DFT results

Calculations on lithium at an interstitial site (Li_i) in Au2(Se2O5)(SeO3)2 (C2/c, no. 15) (chemical potentials set by the host's decomposition products) with r²SCAN with HSE06 band edges (remark: further charges may be stable) yield an energy of formation for net charge +1 with the electron chemical potential at the VBM of -0.94 eV.

With r²SCAN, we obtain for the (010) face of NiSbF (Pmmn, no. 59) (top layer NiSbF, then NiSbF) a surface energy γ of 0.42 J/m².

Calculations on the (01-12) surface of Zn2Fe3RhO8 (R-3m) (ending in half a plane of Zn over 2 O, from the bulk band edges) with HSE yield an electron affinity χ of 3.62 eV.

With r²SCAN, we obtain for the (100) face of Sr2CuMnO3S (P4/nmm, no. 129) (top layer Sr2CuMnO3S, then Sr2CuMnO3S) an out-of-plane displacement of outer copper atoms (positive away from the slab centre) of -0.35 angstrom, an out-of-plane displacement of outer manganese atoms (positive away from the slab centre) of 0.09 angstrom and an out-of-plane displacement of outer sulfur atoms (positive away from the slab centre) of 0.18 angstrom.

Calculations on the (103) face of Ag3InAl2Se6 (I-4, no. 82) (top layer 2 Se, then Se and 3 Al, from the bulk band edges) with HSE yield an IP of 6.32 eV.

Calculations on phosphorus incorporated on the sulfur sublattice (PS) in 15R-zinc(II) sulfide (3a site (0, 0, 0.32), most favorable growth conditions for the defect) with r²SCAN with HSE06 band edges (remark: further charges may be stable) yield an energy of formation for net charge 0 with the electron chemical potential at the VBM of 1.22 eV and an energy of formation for net charge -1 with the electron chemical potential at the VBM of 2.30 eV.

With r²SCAN, we obtain for the (001) face of PrNi2P2 (I4/mmm, no. 139) (top layer a half-occupied layer of Pr, then P) an isotropic surface stress f (tensile positive) of 1.7 N/m.

Calculations on PrIrP (I4_1md, no. 109) with r²SCAN yield a total DOS at the Fermi energy calculated with SOC of 0.61 per eV per atom.